According to r2SCAN, Cd2HgSeTeS (C2) has a direction-averaged hole mass mh (harmonic mean) of 0.172 m_0, a highest Γ-point phonon frequency of the simulation cell of 263.1 1/cm and an E_mix (ref. Cd2HgSeTe2 and Cd2HgSeS2, both Imm2) of 7.416 meV/atom.